VCrMn2 in P4/mmm was studied in DFT (r2SCAN), where its absolute value of the nuclear quadrupole coupling constant of chromium equals 5.87 MHz, its highest zero-field quadrupole resonance frequency of the Cr nuclei equals 2.93 MHz, its electric field gradient Vzz at Mn equals 0.17 ×10²¹ V/m², its η of the EFG at Mn equals 0.00, its absolute value of the nuclear quadrupole coupling constant of manganese equals 1.34 MHz and its highest zero-field quadrupole resonance frequency of the Mn nuclei equals 0.401 MHz. C4H6CaN6O8P2 in P2_1/c was studied in r2SCAN+rVV10, where its hull distance equals 66 meV per atom, its cohesive energy equals 5.10 eV/atom and its volumetric mass density equals 2.03 g/cc. Sr6SnSi2 in Immm was studied in DFT (r2SCAN), where its formation energy from the elements equals -0.5 eV/atom. Ag2GeBr4 in Fdd2 was studied in r2SCAN with spin–orbit coupling, where its spin splitting ΔEVB equals 0.00 meV and its conduction-band spin splitting equals 13 meV. Within r2SCAN+U+rVV10, TlSnVBr6 in P312 is found to have a hole effective mass mh* in the (001) plane of 8.3 m_e and a c-axis hole mass mh,c of 38 m_e. Within DFT (r2SCAN), MgGa3 in I4/mmm is found to have a g(EF) of 0.33 per eV per atom. Within DFT (r2SCAN), TaNiPt in Ama2 is found to have an ε′(633 nm) of 21 and an ε2 at 633 nm of 20. La2NiPt4Si3 in P-4m2 was studied in DFT (r2SCAN), where its magnetic moment at the Ni site equals 0.28 Bohr magnetons.